DFT results

Q: What does r2SCAN+SOC give for ZrTi₂CuIn₂ (I4/mmm)?
A: The volume per atom is 18.3 A^3/atom.